Calculated properties

When the 13 O atoms (those within 4 Å of the defect) at an O vacancy (charge 0; the missing O was bonded to 4 In; nearest metals In at 1.7 Å, In at 2.1 Å, In at 2.1 Å, In at 2.3 Å and Ga at 3.3 Å) in amorphous multicomponent oxide with In, Ga and Zn cations in a mole ratio of 3:2:1 is calculated with DFT (r2SCAN) (remark: not checked against measurements; a learned potential made the glass), the initial-state contribution to the mean oxygen 1s binding-energy shift from the same atoms in the absence of the defect is 0.18 eV.

We ran DFT (r2SCAN) on the 16 O atoms (those within 4 Å of the defect) at an O vacancy holding one H (charge +1; as H on metal; the missing O was bonded to 3 In; nearest metals In at 2.1 Å, In at 2.2 Å, In at 2.6 Å, Ga at 2.7 Å and Ga at 3.2 Å) in amorphous multicomponent oxide with In, Ga and Zn cations in a mole ratio of 2:1:3 (remark: not checked against measurements; a learned potential made the glass; without the cell's charged background, about 0.2 eV higher per unit of positive charge) and found that its initial-state contribution to the mean oxygen 1s binding-energy shift from the same atoms in the absence of the defect is 0.15 eV.

When the 18 O atoms (those within 4 Å of the defect) at an O vacancy with one H 2.3 Å away (charge -1; as H on metal; the missing O was bonded to 1 Ga and 3 Zn; the metals nearest to the vacant site are Ga at 1.5 Å, Zn at 1.7 Å, Zn at 1.7 Å, Zn at 2.6 Å and In at 3.4 Å) in amorphous multicomponent oxide with In, Ga and Zn cations in a mole ratio of 1:3:6 is calculated with DFT (r2SCAN) (remark: not checked against measurements; a learned potential made the glass; metals trap two of the electrons, and in HSE06 such forms are almost never as stable as charge +1; without the cell's charged background, about 0.2 eV higher per unit of positive charge), the initial-state contribution to the mean oxygen 1s binding-energy shift from the same atoms in the absence of the defect is -0.10 eV.

When the 20 O atoms (those within 4 Å of the defect) at an O vacancy with one H 2.7 Å away (charge -1; as H on metal; the missing O was bonded to 1 In and 3 Zn; the metals nearest to the vacant site are In at 1.4 Å, Zn at 2.2 Å, Zn at 2.4 Å, Zn at 3.0 Å and In at 3.2 Å) in a-InGaZnO₄ is calculated with DFT (r2SCAN) (remark: not checked against measurements; a learned potential made the glass; metals trap two of the electrons, and in HSE06 such forms are almost never as stable as charge +1; includes a lasting rearrangement of the glass; without the cell's charged background, about 0.2 eV higher per unit of positive charge), the initial-state contribution to the mean oxygen 1s binding-energy shift from the same atoms in the absence of the defect is -0.10 eV.

When the 11 non-hydroxyl O atoms (those within 4 Å of the defect) at interstitial H (charge -1; as a hydroxyl; nearest metals Zn at 2.3 Å, Zn at 2.3 Å, Zn at 2.5 Å, Zn at 2.5 Å and In at 2.6 Å) in amorphous In-Zn oxide (In:Zn = 1:5) is calculated with DFT (r2SCAN) (remark: not checked against measurements; a learned potential made the glass; it may ionize in a larger cell; metals trap two of the electrons, and in HSE06 such forms are almost never as stable as charge +1; without the cell's charged background, about 0.2 eV higher per unit of positive charge), the initial-state contribution to the mean oxygen 1s binding-energy shift from the same atoms in the absence of the defect is 0.00 eV.

When the 11 non-hydroxyl O atoms (those within 4 Å of the defect) at interstitial H (charge -1; as a hydroxyl; nearest metals Ga at 2.4 Å, Ga at 2.4 Å, Ga at 2.5 Å, In at 2.6 Å and Ga at 2.8 Å) in amorphous In-Ga-Zn oxide (In:Ga:Zn = 1:4:1) is calculated with DFT (r2SCAN) (remark: not checked against measurements; a learned potential made the glass; metals trap two of the electrons, and in HSE06 such forms are almost never as stable as charge +1; includes a lasting rearrangement of the glass; without the cell's charged background, about 0.2 eV higher per unit of positive charge), the initial-state contribution to the mean oxygen 1s binding-energy shift from the same atoms in the absence of the defect is -0.12 eV.

We ran DFT (r2SCAN) on the 14 O atoms (those within 4 Å of the defect) at an O vacancy (charge +2; the missing O was bonded to 1 Ga and 2 Zn; nearest metals Zn at 1.8 Å, Ga at 1.9 Å, Zn at 2.2 Å, Ga at 3.1 Å and Zn at 3.4 Å) in amorphous ternary oxide containing gallium and zinc in a mole ratio of 1 to 2 (remark: not checked against measurements; a learned potential made the glass; includes a lasting rearrangement of the glass; without the cell's charged background, about 0.2 eV higher per unit of positive charge) and found that its initial-state contribution to the mean oxygen 1s binding-energy shift from the same atoms in the absence of the defect is 0.07 eV.

When the 12 non-hydroxyl O atoms (those within 4 Å of the defect) at interstitial H (charge -1; as a hydroxyl; nearest metals In at 2.6 Å, In at 2.7 Å, In at 2.8 Å, In at 2.8 Å and In at 2.9 Å) in amorphous In2O3 is calculated with DFT (r2SCAN) (remark: not checked against measurements; a learned potential made the glass; metals trap two of the electrons, and in HSE06 such forms are almost never as stable as charge +1; includes a lasting rearrangement of the glass; without the cell's charged background, about 0.2 eV higher per unit of positive charge), the initial-state contribution to the mean oxygen 1s binding-energy shift from the same atoms in the absence of the defect is -0.07 eV.

When the 12 O atoms (those within 4 Å of the defect) at an O vacancy (charge 0; the missing O was bonded to 2 Ga and 1 Zn; nearest metals Zn at 1.6 Å, Ga at 1.7 Å, Ga at 1.7 Å, Ga at 3.2 Å and Ga at 3.7 Å) in amorphous ternary oxide containing gallium and zinc in a mole ratio of 5 to 1 is calculated with DFT (r2SCAN) (remark: not checked against measurements; a learned potential made the glass), the initial-state contribution to the mean oxygen 1s binding-energy shift from the same atoms in the absence of the defect is 0.03 eV.

When the 13 non-hydroxyl O atoms (those within 4 Å of the defect) at interstitial H (charge +1; as a hydroxyl; nearest metals Ga at 2.6 Å, In at 2.6 Å, In at 2.8 Å, In at 3.0 Å and In at 3.3 Å) in amorphous multicomponent oxide with In, Ga and Zn cations in a mole ratio of 4:1:1 is calculated with DFT (r2SCAN) (remark: not checked against measurements; a learned potential made the glass; the structure isn't a minimum in HSE06; includes a lasting rearrangement of the glass; without the cell's charged background, about 0.2 eV higher per unit of positive charge), the initial-state contribution to the mean oxygen 1s binding-energy shift from the same atoms in the absence of the defect is 0.21 eV.

When the 13 O atoms (those within 4 Å of the defect) at an O vacancy holding one H (charge +1; as H on metal; the missing O was bonded to 3 Ga; nearest metals Ga at 1.9 Å, Ga at 1.9 Å, Ga at 2.6 Å, In at 3.2 Å and Ga at 3.3 Å) in amorphous ternary oxide containing indium and gallium in a mole ratio of 1 to 2 is calculated with DFT (r2SCAN) (remark: not checked against measurements; a learned potential made the glass; without the cell's charged background, about 0.2 eV higher per unit of positive charge), the initial-state contribution to the mean oxygen 1s binding-energy shift from the same atoms in the absence of the defect is -0.08 eV.

When the 15 O atoms (those within 4 Å of the defect) at an O vacancy holding one H (charge -1; as H on metal; the missing O was bonded to 3 Ga; nearest metals Ga at 1.7 Å, Ga at 1.7 Å, Ga at 2.0 Å, Ga at 3.3 Å and Ga at 3.3 Å) in amorphous Ga2O3 is calculated with DFT (r2SCAN) (remark: not checked against measurements; a learned potential made the glass; metals trap two of the electrons; without the cell's charged background, about 0.2 eV higher per unit of positive charge), the initial-state contribution to the mean oxygen 1s binding-energy shift from the same atoms in the absence of the defect is -0.21 eV.